First-principles data

## Ta₂MoCo₉ (P3̄m1)
GGA-PBEsol results
elastic modulus C33: 542.2 GPa
elastic modulus C44: 144.1 GPa
VRH Poisson's ratio: 0.260
longitudinal wave speed c_L in a polycrystal: 6.422 km s⁻¹
transverse elastic wave velocity in the polycrystal: 3.658 km s⁻¹
θ_D^el: 537.8 K

## cubic K₂GeF₆, (110) surface plane, t_film = 5.8 Å
GGA-PBEsol results
E_surf: 0.15 J/m^2

## LaBS3 (C2/m), Al substituting for B, 1 in 8
DFT-LDA results
remark: doubtful: it includes the strain energy of another functional's geometry
substitution energy E_sub: -1.03 eV

## C4N2H12Cl (P21/c)
DFT-LDA results
remark: doubtful: it includes the strain energy of another functional's geometry
formation energy from the elements: -0.41 eV atom⁻¹